Simulation summary

r2SCAN predicts that Y<sub>2</sub>Al<sub>3</sub>BN<sub>6</sub> (No. 156) (in the unit cell of Sc<sub>2</sub>Al<sub>3</sub>BN<sub>6</sub>) has a hole conductivity effective mass (directional harmonic mean) of 0.841 m_0. PBEsol gives ordered InP<sub>0.5</sub>As<sub>0.25</sub>Sb<sub>0.25</sub> (No. 8) a unit cell dimension a of 14.27 Å, a unit-cell parameter b of 4.303 Å, a lattice parameter c of 7.463 Å, a ρ<sub>calc</sub> of 5.285 g/cm^3, an average nearest-neighbour interatomic distance of 2.589 Å and an interaxial angle β in the conventional cell of 100.1 °. PBE gives HfSnO4 (Cmmm) a ρ<sub>calc</sub> of 7.861 g/cm^3, an average nearest-neighbour interatomic distance of 2.093 Å, a unit cell dimension a of 6.853 Å, a unit-cell parameter b of 6.903 Å, a lattice parameter c of 3.226 Å and an average Hf-site bond length (6 nearest neighbors) of 2.101 Å. PBEsol predicts that Sc<sub>2</sub>ZrNbAg<sub>4</sub> (No. 25) has a density of states within about 0.2 eV of the Fermi energy of 1.012 states/eV per atom.